Sr4La4Al7ReO24 in P-43m by HSE → highest vibration at Γ, without the longitudinal shift, in HSE06 929 cm⁻¹